DFT results

Q: What does HSE06//r2SCAN+rVV10 give for the reaction O(surface) + 1/2 S2(g) → S(surface) + 1/2 O2(g) on initially bare bixbyite In2O3(111), after replacing 5.1 O per nm² by S (1.78 nm^2 surface supercell) (remark: not checked against measurements)?
A: The mean energy change of the reaction on going from zero to this coverage is 0.56 eV.

Task: estimate the r2SCAN+rVV10 result for a Cl atom (in Cl3Si; bonded to Si, and to Al of the surface) of reacted SiCl4 (split into Cl3Si (on Al and O) and Cl (on Al)) on clean (0001)-oriented α-Al2O3 surface (adsorbate coverage of 0.73 per nm²) (remark: other products may be lower).
Answer: r(Cl-Si) 2.14 Å, chlorine–aluminum bond distance to the surface 2.41 Å and Δz above the uppermost heavy atom of the adsorbate-free surface 2.4 Å

Q: What does r2SCAN with HSE06 band edges give for Ti on Al's site in InAl7N8 (Cm) (an ordered alloy, on the 4b site with 4 N neighbours at a mean 1.90 Å, with chemical potentials relative to the elements of -3.77 eV for Ti and -3.06 eV for Al) (remark: not checked against measurements)?
A: The E_form at the VBM (q = +1) is -1.68 eV, the E_form at the VBM (q = 0) is 1.92 eV, the E_form at the VBM (q = -1) is 6.70 eV and the defect formation energy with EF halfway between the VBM and CBM is 0.59 eV.

Task: estimate the optB88-vdW//rev-vdW-DF2 result for the reaction cyclo[CCHCHCHCH]* → CHCHCHCHC* on Si-terminated TiSi(210) (axes b < c < a) (remark: not checked against measurements).
Answer: reaction energy E_rxn, non-interacting separate adsorbates 0.35 eV

Q: What does LAK on r2SCAN geometries give for an O atom (bonded to 1 In and 3 Zn; 2.69 Å from the defect) at an O vacancy holding two H (charge +2; as one H on metal and a hydroxyl; the missing O was bonded to 1 In, 1 Ga and 2 Zn; nearest metals Ga at 1.8 Å, In at 2.1 Å, Zn at 2.4 Å, Zn at 2.5 Å and In at 3.5 Å) in InGaZnO4 (amorphous, quench rate = 270 K/ps) (remark: such values missed their lab check; a learned potential made the glass)?
A: The ¹⁷O quadrupolar coupling constant C_Q is 1.51 MHz.

Task: estimate the transition-state theory on rev-vdW-DF2//r2SCAN+rVV10 result for the reaction SiHCl3(g) → SiHCl2* + Cl* (dissociative adsorption) at neighbouring atoms of two dimers in one row (bare Ge and bare Ge) on Si(001)-(2×1):H surface, apart from the reacting sites (periodic surface cell, 2.36 nm²) (remark: r2SCAN+rVV10 missed its lab check on barriers).
Answer: log10 of the gas-surface reaction rate in s⁻¹ per free site at a reactant gas pressure of 1 Torr and 400 °C 2.6, log10 of the gas-surface reaction rate in s⁻¹ per free site at a reactant gas pressure of 1 Torr and 600 °C 2.4, log10 of the gas-surface reaction rate in s⁻¹ per free site at a reactant gas pressure of 1 Torr and 800 °C 2.3, log10 of the gas-surface reaction rate in s⁻¹ per free site at a reactant gas pressure of 1 Torr and 1000 °C 2.2, log₁₀ of the first-order rate constant for reaction from the adsorbed state, in s⁻¹, at 400 °C 10.8 and log₁₀ of the first-order rate constant for reaction from the adsorbed state, in s⁻¹, at 600 °C 11.1

Q: What does scalar-relativistic CCSD(T) give for the isolated neutral Al–Zr diatomic system (b = 0 trajectory on the lowest electronic state found, as a function of relative translational energy) (remark: not checked against measurements; less sure, as one determinant describes the pair poorly)?
A: The turning-point distance for a collision energy of 1 eV is 1.984 Å, the turning-point distance for a collision energy of 3 eV is 1.828 Å and the turning-point distance for a collision energy of 10 eV is 1.574 Å.

Q: What does RPBE-D3//r2SCAN+rVV10 give for H2S/r-SnO2(110) (clean) (coverage 0.78 per nm², reacted: split into SH (on Sn) and H (on O), 1 S-H bond opened) (remark: not checked against measurements; depends on the slab's thickness)?
A: The energy of reactive adsorption from the gas phase, negative for exothermic adsorption is -1.74 eV.

Task: estimate the r2SCAN result for an In atom (neighbours O at 2.10, 2.13, 2.13, 2.17 and 2.19 Å; nearest metal Ga at 2.98 Å; 2.29 Å from the defect) at an O vacancy (charge +2; the missing O was bonded to 1 In, 1 Ga and 1 Zn; nearest metals In at 2.3 Å, Zn at 2.5 Å, Ga at 2.7 Å, In at 3.4 Å and In at 3.5 Å) in amorphous mixed oxide of indium, gallium and zinc in the atomic proportions 1:1:4 (remark: such values missed their lab check, which had only other elements; a learned potential made the glass).
Answer: quadrupole coupling constant C_Q of ¹¹⁵In 312 MHz and quadrupole asymmetry parameter η 0.12

Q: What does HSE06 on r2SCAN geometries give for an O atom (bonded to 2 Ga and 1 Zn; 3.49 Å from the defect) at an O vacancy holding one H (charge +1; as H on metal; the missing O was bonded to 2 In and 2 Zn; nearest metals Zn at 1.8 Å, Zn at 1.9 Å, In at 2.2 Å, In at 2.6 Å and Ga at 3.4 Å) in amorphous In-Ga-Zn oxide (In:Ga:Zn = 2:1:2) (remark: such values missed their lab check; a learned potential made the glass)?
A: The ¹⁷O quadrupolar coupling constant C_Q is 3.91 MHz.

Q: What does LAK on r2SCAN geometries give for an In atom (bonded to 5 O; 3.76 Å from the defect) at an O vacancy (charge +2; the missing O was bonded to 1 In and 2 Ga; nearest metals Ga at 1.9 Å, In at 2.5 Å, Ga at 2.7 Å, In at 3.4 Å and Ga at 3.5 Å) in amorphous InGaO_x (In/Ga = 1/1) (remark: such values missed their lab check, which had only other elements; a learned potential made the glass; includes a lasting rearrangement of the glass; the sign means little, as η is near 1)?
A: The quadrupole coupling constant C_Q of ¹¹⁵In is -188 MHz.

Q: What does a collision-limit estimate on PBE0-D3(BJ) give for the gas-phase reaction WI5 → WI4 + I (remark: not checked against measurements)?
A: The log10 of the upper-bound first-order rate constant (s⁻¹) in the high-pressure limit at 200 °C is 2.8, the log10 of the upper-bound first-order rate constant (s⁻¹) in the high-pressure limit at 300 °C is 5.0 and the log10 of the upper-bound first-order rate constant (s⁻¹) in the high-pressure limit at 400 °C is 6.6.

Q: What does rev-vdW-DF2//r2SCAN+rVV10 give for the reaction Zr(NMe2)4 → C8H23N4Zr* + H* (by C-H scission, on the surface's metal atoms; Zr(NMe2)4 = tetrakis(dimethylamido)zirconium) at a full inhibitor layer of butanethiol (bound by BuSH → C4H9S* + ½ H2; 5.6 per nm²) on TiN (100), bare (simulation cell cross-section 1.78 nm²) (remark: not checked against measurements; from a constrained structure, not a true saddle; the inhibitors move aside, over an unknown barrier; the reference layer relaxed to a lower form)?
A: The TS energy relative to separated reactants is 4.69 eV, the activation barrier relative to the adsorbed state is 5.18 eV and the shift of the transition-state energy by the inhibitor, inhibited less uninhibited surface, each at its best site is 6.41 eV.

Task: estimate the r2SCAN result for an O atom (bonded to 2 In and 1 Ga; 2.76 Å from the defect) at an O vacancy (charge 0; the missing O was bonded to 1 In, 1 Ga and 1 Zn; nearest metals Ga at 1.6 Å, Zn at 1.8 Å, In at 2.0 Å, Zn at 3.4 Å and Ga at 3.5 Å) in amorphous In-Ga-Zn oxide (In:Ga:Zn = 1:2:1) (remark: not checked against measurements; a learned potential made the glass; with the core hole its sign may differ).
Answer: initial-state O 1s core-level binding energy shift relative to the O average in the defect-free film -0.46 eV and initial-state oxygen 1s core-electron binding energy minus that of the same atom without the defect -0.07 eV

Task: estimate the rev-vdW-DF2 result for the reaction cyclo[CH(SiI2)CHCHCHCH]* → cyclo[CH(SiI)CHCHCHCH]* + I* on Si-terminated NbSi2(10-12) (remark: this method missed its lab check; a bond is so stretched that an adsorbate may be little more than its pieces).
Answer: intrinsic activation energy of the surface step, from the adsorbed reactant 0.19 eV

Task: estimate the harmonic transition-state theory on RPBE//rev-vdW-DF2 result for the elementary step CCN* + * → C2* + N* on CoSi2(111) with Si termination (remark: the surface itself rearranges).
Answer: decadic logarithm of the forward rate coefficient in s⁻¹ at 200 °C -2.8, decadic logarithm of the forward rate coefficient in s⁻¹ at 300 °C -0.1, decadic logarithm of the forward rate coefficient in s⁻¹ at 400 °C 1.8 and log10 of the reverse rate coefficient in s⁻¹ per surface site at 300 °C, for unit coverages of the reacting species 9.6

Task: estimate the ωB97M-V//PBE0-D3(BJ) result for the gas-phase reaction Si(nPr)(OMe)3 + HF → SiF(OMe)3 + C3H8.
Answer: heat of reaction at 298 K (ΔH, negative if exothermic) -150.2 kJ/mol, free energy change ΔG for the reaction at 298 K, 1 bar -155 kJ/mol, free energy change ΔG for the reaction at 500 K, 1 bar -159 kJ/mol and free energy change ΔG for the reaction at 700 K, 1 bar -163 kJ/mol

Task: estimate the r2SCAN result for an O atom (bonded to 4 In; 3.51 Å from the defect) at an O vacancy holding one H (charge -1; as H on metal; the missing O was bonded to 2 In and 1 Ga; nearest metals In at 2.0 Å, In at 2.0 Å, In at 3.4 Å, In at 3.4 Å and In at 3.5 Å) in amorphous InGaO_x (In/Ga = 3/1) (remark: such values missed their lab check; a learned potential made the glass; metals trap two of the electrons, and in HSE06 such forms are almost never as stable as charge +1).
Answer: ¹⁷O quadrupolar coupling constant C_Q 1.24 MHz and quadrupole asymmetry parameter η 0.42

Task: estimate the B2GP-PLYP-D3(BJ)//ωB97X-D3(BJ) result for H⁻ formation from gaseous SnHI3 by electron-induced ion-pair dissociation, leaving SnI3⁺ (remark: not checked against measurements).
Answer: thermodynamic threshold (T = 0 K) 9.67 eV

Q: What does r2SCAN + T-matrix and Boltzmann transport give for F replacing N in cubic BN (net charge +1, 1 unpaired e⁻, 1E20 defects/cc, temperature 300 K, relaxation-time approx., free-carrier scattering omitted) (remark: this method missed its lab check on dopants that give free carriers; the defect's scattering is probably a little low; leaves out scattering by the defect's spin or reorientation; rough, as an atom is too loosely held to be harmonic)?
A: The cut-off frequency below which phonon modes account for 50% of the lattice heat conduction is 11 THz and the phonon mean free path Λ corresponding to a normalized cumulative thermal conductivity of 50% is 100 nm.

Q: What does r2SCAN-D4//ωB97X-D3(BJ) give for the reactant complex of the gas-phase reaction HfI4 + Si(OH)(OSiH3)3 → Hf(OH)I3 + SiI(OSiH3)3 (singlet; second reactant: a molecular model of a lone silanol; surface modeled: silica) (remark: not checked against measurements)?
A: The ΔH_298 with respect to the isolated reactants is -60.5 kJ/mol.

Q: What does PBE0-D3(BJ) give for the gas-phase reaction Ga(acac)3 + H2O → Ga(OH)(acac)2 + Hacac (acac: acetylacetonato) (remark: not checked against measurements; a lower saddle may have been missed; the barrier from the reactants' complex may be much higher)?
A: The single-step enthalpy of the transition state relative to separated reactants at 298 K is 75.1 kJ/mol and the Eyring activation entropy of one step at 298 K and 1 bar, with separated reactants as reference is -150 J/(mol K).

Task: estimate the optB88-vdW//rev-vdW-DF2 result for the reaction Mo(CH2CCH2)Cp(CO)2* → MoCp(CO)2* + CH2CCH2* on Mo(321) (remark: this method puts whole depositions too far uphill).
Answer: reaction energy E_rxn, non-interacting separate adsorbates -0.64 eV

Task: estimate the rev-vdW-DF2//r2SCAN+rVV10 result for the reaction H2(g) + CH3* → H* + CH4(g) (exchange with a surface group; the molecule's H atom bonds to the surface group's C atom, and the rest of the molecule stays on the surface) at a surface Ga atom on otherwise clean mixed-dimer GaP(001)-(2×4) surface (with an H-terminated P neighbour, 2.36 nm² supercell) (remark: not checked against measurements).
Answer: Ea from the adsorbed state 1.78 eV, transition state energy with respect to the isolated reactants 1.72 eV, reverse barrier from the adsorbed products 2.18 eV and overall activation energy, largest rise from any state to a later one, with desorption included 1.78 eV

Q: What does r2SCAN-D4/SMD//B3LYP-D4 with no outer waters give for the aqueous conversion of [Al(C4H5O6)(H2O)4]²⁺ (octahedral, singlet, ligand bound by 1 alcohol OH and 1 carboxyl O, protonated at alcohol O, carboxyl O and coordinated alcohol O) to [Al(C4H5O6)(H2O)5]²⁺ (octahedral, singlet, ligand bound by 1 carboxyl O, protonated at alcohol O ×2 and carboxyl O) (balanced by liquid water; ligand, in any protonation state: L-tartrate) (remark: not checked against measurements)?
A: The standard Gibbs free energy change at 25 °C is -6.1 kJ/mol.

Task: estimate the PBE0-D3(BJ)//ωB97X-D3(BJ) result for the reaction Ga(GeH3)Cl2(g) → Ga(GeH3)Cl(g) + Cl(g) (remark: not checked against measurements).
Answer: bond dissociation energy at 0 K 4.19 eV

Q: What does harmonic transition-state theory on RPBE//rev-vdW-DF2 give for *CHCHCO → *CCHCO + *H over Ru(0001)?
A: The decadic logarithm of the forward rate coefficient in s⁻¹ at 200 °C is 9.9, the decadic logarithm of the forward rate coefficient in s⁻¹ at 300 °C is 10.5, the decadic logarithm of the forward rate coefficient in s⁻¹ at 400 °C is 10.9 and the log10 of the reverse rate coefficient in s⁻¹ per surface site at 300 °C, for unit coverages of the reacting species is 8.3.

Q: What does RPBE give for a single F adatom on the Ni(111) surface?
A: The d_min(adatom–Ni) at the saddle point of the lowest-energy hopping path is 2.02 Å, the elevation above the unadsorbed surface's outermost atom at the activated state of the easiest hop is 1.60 Å, the Bader charge at the saddle point for the most favorable hop is -0.67 e and the adatom spin moment magnitude (Hirshfeld) at the lowest-barrier hopping saddle point is 0.07 Bohr magnetons.

Q: What does PBEsol on HSE06 geometries give for Si replacing N in wurtzite AlN (charge +2, spin 3/2, about C3v symmetry, nucleus: Al with 4 N at 1.85 to 1.94 Å and 1 Al at 2.61 Å, 4.6 Å from the atom with the most spin, mean of 3 alike) (remark: the isotropic part lacks core polarization)?
A: The ²⁷Al isotropic hyperfine coupling constant is 4.54 MHz and the ²⁷Al anisotropic hyperfine constant b (A∥ = a + 2b) is 0.85 MHz.

Task: estimate the ωB97M-V//ωB97X-D3(BJ) result for the gas-phase dissociation BH(OtBu)⁺ → B(OtBu) + H⁺ (remark: not checked against measurements).
Answer: D(0 K) 10.00 eV

Q: What does r2SCAN give for an O interstitial defect in β-Si3N4 (lowest-energy configuration for each charge state) (remark: the supercell may bias an open shell's anisotropy; not checked against measurements)?
A: The P_min (q = +1, EF at VBM), lowest principal value of the elastic dipole tensor Pij (P > 0 for expansion) is 6.6 eV, the middle eigenvalue of the elastic dipole tensor, charge state +1, EF at the valence band maximum (positive for lattice expansion) is 15.4 eV and the largest principal value of the elastic dipole tensor in charge state +1 with the Fermi level at the VBM (positive for lattice expansion) is 25.8 eV.

Task: estimate the r2SCAN+rVV10 result for the polar Pca2₁ phase of Hf0.5Zr0.5O2 with 6.25 cat.% Ba and 12.5 cat.% Ta (cell and ions relaxed to zero stress, single Hf13Zr13Ta4Ba2O64 SQS cell, single-domain state, 1 along the long axis, 3 along P measured from the fluorite phase) (remark: not checked against measurements).
Answer: piezoelectric coefficient d33 -1.8 pm/V, piezoelectric coefficient d31 -4.7 pm/V, piezoelectric coefficient d32 -3.9 pm/V, piezoelectric coefficient d15 -3.9 pm/V, piezoelectric coefficient d24 6.7 pm/V and d33,f with in-plane substrate clamping, along c -4.50 pm/V